{"formula": "RuTi", "sg": "Pm-3m", "case": "vacancy-assisted Sn migration, on Ti's site, paired with a vacancy of Ti", "xc": "RPBE on r2SCAN geometries", "remark": "the same calculation in r2SCAN missed its lab check; an upper bound", "activation energy of diffusion at a fixed vacancy concentration [eV]": 2.39}
{"formula": "MoC", "sg": "P-6m2", "case": "Ge migration by the vacancy mechanism, on Mo's site, paired with a vacancy of Mo", "xc": "PBEsol on r2SCAN geometries", "remark": "the same calculation in r2SCAN missed its lab check", "activation energy of diffusion at a fixed vacancy concentration [eV]": 2.38}
{"formula": "Mo₂C", "sg": "Pbcn", "case": "vacancy-assisted Na migration, on Mo's site, paired with a vacancy of Mo, axes a < c < b", "xc": "PBEsol on r2SCAN geometries", "remark": "the same calculation in r2SCAN missed its lab check", "activation energy of diffusion at a fixed vacancy concentration [eV]": 2.76}
{"formula": "Ta₂N", "sg": "P-31m", "case": "vacancy-assisted In migration, on Ta's site, paired with a vacancy of Ta", "xc": "r2SCAN meta-GGA", "remark": "this method missed its lab check", "activation energy of diffusion at a fixed vacancy concentration [eV]": 3.53}
{"formula": "Ta2AlC", "sg": "P63/mmc", "case": "Fe migration by the vacancy mechanism, on Al's site, paired with a vacancy of Al", "xc": "PBEsol on r2SCAN geometries", "remark": "the same calculation in r2SCAN missed its lab check", "activation energy of diffusion at a fixed vacancy concentration [eV]": 0.91}
{"formula": "NbB₂", "sg": "P6/mmm", "case": "vacancy-assisted Al migration, on Nb's site, paired with a vacancy of Nb", "xc": "optB86b-vdW on r2SCAN geometries", "remark": "the same calculation in r2SCAN missed its lab check", "activation energy of diffusion at a fixed vacancy concentration [eV]": 5.06}
{"formula": "Ni₂Si", "sg": "Pnma", "case": "vacancy-assisted vanadium migration, on Ni's site, paired with a vacancy of Ni, axes b < a < c", "xc": "RPBE on r2SCAN geometries", "remark": "the same calculation in r2SCAN missed its lab check", "activation energy of diffusion at a fixed vacancy concentration [eV]": 1.40}
{"formula": "TiSi₂", "sg": "Cmcm", "case": "vacancy-assisted Zr migration, on Ti's site, paired with a vacancy of Ti, axes a < c < b", "xc": "optB86b-vdW on r2SCAN geometries", "remark": "the same calculation in r2SCAN missed its lab check; an upper bound", "activation energy of diffusion at a fixed vacancy concentration [eV]": 5.30}
{"formula": "IrSi", "sg": "Pnma", "case": "vacancy-assisted Ta migration, on Ir's site, paired with a vacancy of Ir, axes b < a < c", "xc": "RPBE on r2SCAN geometries", "remark": "the same calculation in r2SCAN missed its lab check; an upper bound", "activation energy of diffusion at a fixed vacancy concentration [eV]": 2.82}
{"formula": "Ti₂CN", "sg": "I4₁/amd", "case": "Ti-vacancy-assisted migration of Ti-site Zn, an ordered alloy", "xc": "optB86b-vdW on r2SCAN geometries", "remark": "the same calculation in r2SCAN missed its lab check", "activation energy of diffusion at a fixed vacancy concentration [eV]": 3.94}
{"formula": "RhSi", "sg": "Pnma", "case": "Re migration by the vacancy mechanism, on Rh's site, paired with a vacancy of Rh, axes b < a < c", "xc": "RPBE on r2SCAN geometries", "remark": "the same calculation in r2SCAN missed its lab check", "activation energy of diffusion at a fixed vacancy concentration [eV]": 2.54}
{"formula": "NbSi₂", "sg": "P6₂22", "case": "vacancy-assisted Cu migration, on Nb's site, paired with a vacancy of Nb", "xc": "RPBE on r2SCAN geometries", "remark": "the same calculation in r2SCAN missed its lab check; an upper bound", "activation energy of diffusion at a fixed vacancy concentration [eV]": 4.19}